Simulation summary

- Bi1 Lu1 O4 (010) (C2/c), 10.9 Å film: HSEsol+SOC EA 5.82 eV
- SrCuSb (P63/mmc), (11-20) surface, 8.9 Å film: DFT (PBEsol) specific surface energy 0.88 J m-2
- In5GaAs2Sb4 (C2), (100) surface, 6.7 Å film: HISS theoretical bandgap 0.95 eV
- BaPtTe (P63/mmc), neutral Pt vacancy, 24-atom cell: HSE06 hybrid DFT theoretical energy gap between occupied and unoccupied states 0.060 eV
- Pt5 S2 Se6 Te2 (Cm), neutral Pt vacancy (next to 4 Se and 2 Te), 30-atom cell: r2SCAN+D3(BJ) average outward breathing displacement of the defect's nearest neighbours 0.025 Å, largest host-atom relaxation distance 0.162 Å
- Tl2HgSiTe4 (I-42m), (001) surface, 17.5 Å film: HISS theoretical bandgap 0.00 eV
- La2 Si1 Zn1 (010) (P21/m), 10.3 Å film: vdW-DF3-opt1 DOS near EF (about ±0.2 eV) 1.023 states/eV per atom
- Co5 Pd1 (10-10) (P-3m1), 6.6 Å film: DFT (PBEsol) DOS near EF (about ±0.2 eV) 1.157 states/eV per atom, spin polarisation near the Fermi level -73.77 %, maximum local spin moment 1.961 μB
- Cu3 Ni1 (11-20) (P-6m2), 3.7 Å film: PET-OMat-S (machine-learned potential) specific surface energy 1.88 J m-2
- Co3 Ni2 Pd1 (11-20) (P-6m2), 3.8 Å film: DFT (PBEsol) DOS near EF (about ±0.2 eV) 1.553 states/eV per atom, spin polarisation near the Fermi level -76.76 %, maximum local spin moment 2.011 μB
- Ag1 Cu2 Ni3 Sn2 (P-4m2): optB88-vdW DOS near EF (about ±0.4 eV) 0.513 states/eV per atom
- Cd4 Hg3 S6 Se1 (Cm), Ga-on-Cd substitution (site 4 of 4), 12.5% Ga: DFT (PBEsol) theoretical energy gap between occupied and unoccupied states 0.000 eV